Q: What does r2SCAN give for the (001) surface of RuAsSe (P21/c) (8.5 Å film)?
A: The WF is 4.91 eV.

Task: estimate the r2SCAN result for a neutral vacant P site (VP) (next to 1 Al and 3 In) in In5Al3P3As5 (No. 6) (simulation box of 32 atoms).
Answer: average outward displacement of the defect's nearest neighbors -0.151 Å and maximum displacement of a host atom from its unrelaxed position 0.597 Å

Task: estimate the r2SCAN result for Gd3InO6 (No. 148).
Answer: largest atomic spin magnetic moment 6.912 μ_B

Q: What does HSE06 give for SnCoGe (No. 216)?
A: The theoretical bandgap is 0.00 eV.

Q: What does r2SCAN give for the (101) surface of Zr4AuGa (No. 124) (6.3 Å thick film)?
A: The average nearest-neighbor distance ⟨d_NN⟩ is 2.802 Å, the slab thickness between the outermost nuclei is 4.649 Å and the shortest interatomic distance is 2.716 Å.

Q: What does r2SCAN give for a neutral vacant Sc site (VSc) in Sc4MoAl3 (No. 139) (simulation box of 32 atoms)?
A: The electronic DOS in a window of about ±0.4 eV centered on the Fermi energy is 0.667 states/eV per atom.

Task: estimate the BEEF-vdW result for a neutral Sn-on-Ir antisite (SnIr) in Sc3Ir2NiSn3 (No. 157) (simulation box of 27 atoms).
Answer: electronic DOS in a window of about ±0.4 eV centered on the Fermi energy 0.385 states/eV per atom

Task: estimate the PBEsol result for the (11-20) surface of B4P3As (No. 156) (6.5 Å thick film).
Answer: electron affinity 4.38 eV

Q: What does HSEsol give for the (11-20) surface of CoPdNi4 (P3m1) (5.1 Å film) (remark: doubtful: the run may have ended in a false, metastable or unconverged electronic or spin state)?
A: The net spin moment is 1.02 μ_B/atom.

Task: estimate the PBEsol result for the (110) surface of FeNi5 (No. 47) (6.0 Å thick film).
Answer: net spin moment 1.02 μ_B/atom

Q: What does PBEsol give for TaNbWRu (No. 216)?
A: The incompressibility is 263 GPa.

Q: What does PBEsol give for Te substituting for Cl in Rb2GeCl4Br2 (I4/mmm) (1 in 16)?
A: The total spin magnetic moment of the cell is 1 μ_B and the largest atomic spin magnetic moment is 0.404 μ_B.